MACE-MPA-0 (machine-learned potential) predicts that CsRbAg6Te4 (space group C2/m) has a shear modulus (Hill average) of 6.36 GPa, a Young's modulus (Hill average) of 16.20 GPa, a highest zone-centre vibration of the computed cell of 221.9 cm⁻¹, an energy of mixing from RbAg3Te2 and CsAg3Te2 in the P-3m1 structure of -0.016 meV/atom, a Poisson's ratio (Hill average) of 0.275 and a longitudinal speed of sound in a polycrystal of 2.054 km/s.
DFT (PBEsol) predicts that SrCa3Cu2Sb2 (space group P-4m2) has a shear modulus (Hill average) of 25.59 GPa, a Young's modulus (Hill average) of 64.14 GPa, a highest zone-centre vibration of the computed cell of 201.9 cm⁻¹, an energy of mixing from Sr2CuSb and Ca2CuSb in the Fm-3m structure of 7.834 meV/atom, a Poisson's ratio (Hill average) of 0.253 and a longitudinal speed of sound in a polycrystal of 4.072 km/s.
PET-OMAD-S (machine-learned potential) gives Li2PbGeCl6 (space group R3) a shear modulus (Hill average) of 7.57 GPa, a Young's modulus (Hill average) of 19.87 GPa, an elastic constant C11 of 30.59 GPa, an elastic constant C12 of 16.98 GPa, an elastic constant C13 of 10.13 GPa and an elastic constant C33 of 25.15 GPa.
PET-OMAD-S (machine-learned potential) predicts that Ga3NAsSb (space group Cm) has a shear modulus (Hill average) of 39.74 GPa, a Young's modulus (Hill average) of 101.7 GPa, a Poisson's ratio (Hill average) of 0.279, a longitudinal speed of sound in a polycrystal of 4.688 km/s, a transverse speed of sound in a polycrystal of 2.595 km/s and an elastic Debye temperature of 318.7 K.
PET-OMAD-S (machine-learned potential) gives Rb2PdBr4Cl2 (space group I4/mmm) a shear modulus (Hill average) of 6.59 GPa, a Young's modulus (Hill average) of 16.89 GPa, an elastic constant C11 of 23.19 GPa, an elastic constant C12 of 7.16 GPa, an elastic constant C13 of 8.96 GPa and an elastic constant C33 of 20.02 GPa.
PBEsol+D3(BJ) predicts that AsPN2F4 (space group Cm) has a shear modulus (Hill average) of 7.37 GPa, a Young's modulus (Hill average) of 19.81 GPa, a highest zone-centre vibration of the computed cell of 1118 cm⁻¹, an energy of mixing from PNF2 and AsNF2 in the Cmc21 structure of 11.93 meV/atom and a Poisson's ratio (Hill average) of 0.344.
hybrid DFT (HSE06) gives Zr4Rh4Sb3As (space group P-43m) a shear modulus (Hill average) of 72.47 GPa, a Young's modulus (Hill average) of 188.4 GPa, an energy of mixing from ZrRhSb and ZrRhAs in the F-43m structure of 16.93 meV/atom, a Poisson's ratio (Hill average) of 0.300, a longitudinal speed of sound in a polycrystal of 5.487 km/s and a transverse speed of sound in a polycrystal of 2.932 km/s.
MACE-MPA-0 (machine-learned potential) predicts that HfZrIr2W2 (space group Imm2) has a shear modulus (Hill average) of 98.22 GPa, a Young's modulus (Hill average) of 260.9 GPa, a highest zone-centre vibration of the computed cell of 195.3 cm⁻¹, a Poisson's ratio (Hill average) of 0.328, a longitudinal speed of sound in a polycrystal of 4.875 km/s and a transverse speed of sound in a polycrystal of 2.466 km/s.
vdW-DF3-opt2 predicts that SbH4Br (space group P4/nmm) has a shear modulus (Hill average) of 10.66 GPa, a Young's modulus (Hill average) of 27.31 GPa, an elastic constant C11 of 34.69 GPa, an elastic constant C12 of 8.45 GPa, an elastic constant C13 of 17.40 GPa and an elastic constant C33 of 32.88 GPa.
PET-MAD-S 1.6 (machine-learned potential) gives MoWTi4Al6 (space group Cm) (remark: doubtful: it relaxed to a cell whose proportions differ from the given one's by over 8%) a shear modulus (Hill average) of 62.50 GPa, a Young's modulus (Hill average) of 160.9 GPa, a highest zone-centre vibration of the computed cell of 372.9 cm⁻¹, an energy of mixing from WTi2Al3 and MoTi2Al3 in the Amm2 structure of -0.520 meV/atom, a Poisson's ratio (Hill average) of 0.287 and a longitudinal speed of sound in a polycrystal of 6.131 km/s.
PET-MAD-S 1.6 (machine-learned potential) predicts that Y6PbGeC2 (space group Fm-3m) has a shear modulus (Hill average) of 58.71 GPa, a Young's modulus (Hill average) of 142.1 GPa, a highest zone-centre vibration of the computed cell of 514.4 cm⁻¹, an energy of mixing from Y3GeC and Y3PbC in the Pm-3m structure of 5.199 meV/atom, a Poisson's ratio (Hill average) of 0.210 and a longitudinal speed of sound in a polycrystal of 5.143 km/s.
MACE-MPA-0 (machine-learned potential) predicts that Ba2Ag (space group I4/mmm) has a shear modulus (Hill average) of 9.25 GPa, a Young's modulus (Hill average) of 23.05 GPa, an elastic constant C11 of 34.12 GPa, an elastic constant C12 of 4.52 GPa, an elastic constant C13 of 7.96 GPa and an elastic constant C33 of 27.48 GPa.
PET-OMAD-S+D3(BJ) (machine-learned potential) gives Mg4Se2IBr3 (space group Cm) a shear modulus (Hill average) of 19.62 GPa, a Young's modulus (Hill average) of 49.40 GPa, a highest zone-centre vibration of the computed cell of 329.0 cm⁻¹, an energy of mixing from Mg2SeI2 and Mg2SeBr2 in the P-3m1 structure of 3.005 meV/atom and a Poisson's ratio (Hill average) of 0.259.
PET-OMat-S (machine-learned potential) predicts that MnPd4Pt (space group C2/m) (remark: not the ground state) has a shear modulus (Hill average) of 51.13 GPa, a Young's modulus (Hill average) of 134.2 GPa, a highest zone-centre vibration of the computed cell of 210.6 cm⁻¹, an energy of mixing from MnPt5 and MnPd5 in the C2/m structure of -12.91 meV/atom, a Poisson's ratio (Hill average) of 0.312 and a longitudinal speed of sound in a polycrystal of 3.896 km/s.
PET-OMat-S (machine-learned potential) predicts that Fe3Ni4 (space group Immm) has a shear modulus (Hill average) of 82.34 GPa, a Young's modulus (Hill average) of 213.9 GPa, a Poisson's ratio (Hill average) of 0.299, a longitudinal speed of sound in a polycrystal of 5.795 km/s, a transverse speed of sound in a polycrystal of 3.102 km/s and an elastic Debye temperature of 461.7 K.
PET-OMat-S (machine-learned potential) gives Mg2PdAu6 (space group C2/m) a shear modulus (Hill average) of 29.58 GPa, a Young's modulus (Hill average) of 81.74 GPa, a Poisson's ratio (Hill average) of 0.382, a longitudinal speed of sound in a polycrystal of 3.306 km/s, a transverse speed of sound in a polycrystal of 1.446 km/s and an elastic Debye temperature of 187.5 K.
DFT (PBEsol) predicts that CdGaSbSe (space group R3m) has a shear modulus (Hill average) of 23.45 GPa, a Young's modulus (Hill average) of 61.04 GPa, an elastic constant C11 of 87.37 GPa, an elastic constant C12 of 34.13 GPa, an elastic constant C13 of 30.16 GPa and an elastic constant C33 of 98.29 GPa.
DFT (PBEsol) gives FeBi2HfO6 (space group P21/c) a shear modulus (Hill average) of 52.08 GPa, a Young's modulus (Hill average) of 140.2 GPa, a largest spin moment on one atom of 3.430 μB, a Poisson's ratio (Hill average) of 0.345, a longitudinal speed of sound in a polycrystal of 4.779 km/s and a transverse speed of sound in a polycrystal of 2.322 km/s.
MACE-MPA-0 (machine-learned potential) gives BaMgGe (space group Pnma) a shear modulus (Hill average) of 18.06 GPa, a Young's modulus (Hill average) of 45.99 GPa, a highest zone-centre vibration of the computed cell of 214.6 cm⁻¹, a Poisson's ratio (Hill average) of 0.273, a longitudinal speed of sound in a polycrystal of 3.602 km/s and a transverse speed of sound in a polycrystal of 2.012 km/s.
PET-OMat-S (machine-learned potential) gives Au6In2Bi3Sb (space group Pm) a shear modulus (Hill average) of 14.39 GPa, a Young's modulus (Hill average) of 40.41 GPa, a highest zone-centre vibration of the computed cell of 157.9 cm⁻¹, an energy of mixing from Au3InBi2 and Au3InSb2 in the Cmcm structure of -0.971 meV/atom, a Poisson's ratio (Hill average) of 0.404 and a longitudinal speed of sound in a polycrystal of 2.729 km/s.
PET-OMat-S (machine-learned potential) predicts that IrCo2NiGa4 (space group R-3m) has a shear modulus (Hill average) of 26.50 GPa, a Young's modulus (Hill average) of 75.39 GPa, an elastic constant C11 of 239.9 GPa, an elastic constant C12 of 132.2 GPa, an elastic constant C13 of 113.0 GPa and an elastic constant C33 of 264.4 GPa.
MACE-MPA-0 (machine-learned potential) predicts that Y2Sc3SiTe5 (space group C2/m) has a shear modulus (Hill average) of 32.74 GPa, a Young's modulus (Hill average) of 80.09 GPa, a highest zone-centre vibration of the computed cell of 293.0 cm⁻¹, an energy of mixing from Sc5SiTe5 and Y5SiTe5 in the C2/m structure of 18.48 meV/atom, a Poisson's ratio (Hill average) of 0.223 and a longitudinal speed of sound in a polycrystal of 4.243 km/s.
PET-OMat-S (machine-learned potential) gives Ir4Ru5 (space group I4/mmm) a shear modulus (Hill average) of 209.9 GPa, a Young's modulus (Hill average) of 515.8 GPa, an elastic constant C11 of 630.2 GPa, an elastic constant C12 of 106.2 GPa, an elastic constant C13 of 215.9 GPa and an elastic constant C33 of 517.0 GPa.
SevenNet-0 (machine-learned potential) predicts that fergusonite YNbO4 (space group C2/c) has a shear modulus (Hill average) of 50.65 GPa, a Young's modulus (Hill average) of 134.5 GPa, a Poisson's ratio (Hill average) of 0.328, a longitudinal speed of sound in a polycrystal of 6.099 km/s, a transverse speed of sound in a polycrystal of 3.085 km/s and an elastic Debye temperature of 440.4 K.
MACE-MPA-0 (machine-learned potential) gives Pt2Ni5 (space group C2/m) a shear modulus (Hill average) of 83.90 GPa, a Young's modulus (Hill average) of 222.7 GPa, a Poisson's ratio (Hill average) of 0.327, a longitudinal speed of sound in a polycrystal of 5.000 km/s, a transverse speed of sound in a polycrystal of 2.533 km/s and an elastic Debye temperature of 365.2 K.
MACE-MPA-0 (machine-learned potential) predicts that TiRh3In2 (space group P4/mmm) has a shear modulus (Hill average) of 36.92 GPa, a Young's modulus (Hill average) of 101.4 GPa, an elastic constant C11 of 173.6 GPa, an elastic constant C12 of 132.4 GPa, an elastic constant C13 of 123.8 GPa and an elastic constant C33 of 131.5 GPa.
PET-OMat-S (machine-learned potential) gives In4AlGa5As8Bi2 (space group C2) a shear modulus (Hill average) of 27.32 GPa, a Young's modulus (Hill average) of 68.98 GPa, a highest zone-centre vibration of the computed cell of 305.1 cm⁻¹, an energy of mixing from In2Al3As4Bi and In2Ga3As4Bi in the I-4m2 structure of 4.010 meV/atom, a Poisson's ratio (Hill average) of 0.263 and a longitudinal speed of sound in a polycrystal of 3.928 km/s.
PET-MAD-S 1.6 (machine-learned potential) gives ordered Ta0.75Nb0.25W (space group Pmmm) a shear modulus (Hill average) of 58.34 GPa, a Young's modulus (Hill average) of 157.8 GPa and a Poisson's ratio (Hill average) of 0.352.
PET-MAD-S 1.6 (machine-learned potential) gives CsRbS2 (space group Imm2) a shear modulus (Hill average) of 5.25 GPa, a Young's modulus (Hill average) of 14.08 GPa and a Poisson's ratio (Hill average) of 0.342.
PET-OMat-S (machine-learned potential) predicts that Ru5PdGa6 (space group Immm) has a shear modulus (Hill average) of 78.74 GPa, a Young's modulus (Hill average) of 206.8 GPa, a Poisson's ratio (Hill average) of 0.313, a longitudinal speed of sound in a polycrystal of 5.336 km/s, a transverse speed of sound in a polycrystal of 2.784 km/s and an elastic Debye temperature of 384.5 K.
DFT (PBEsol) gives Zn3HgSSe3 (space group Pm) a shear modulus (Hill average) of 24.25 GPa, a Young's modulus (Hill average) of 64.44 GPa, a Poisson's ratio (Hill average) of 0.329, a longitudinal speed of sound in a polycrystal of 3.985 km/s, a transverse speed of sound in a polycrystal of 2.012 km/s and an elastic Debye temperature of 235.9 K.
PET-MAD-S 1.6 (machine-learned potential) gives Rb2NaLiTe2 (space group P-4m2) a shear modulus (Hill average) of 10.35 GPa, a Young's modulus (Hill average) of 26.28 GPa, an elastic constant C11 of 35.56 GPa, an elastic constant C12 of 8.32 GPa, an elastic constant C13 of 14.04 GPa and an elastic constant C33 of 27.39 GPa.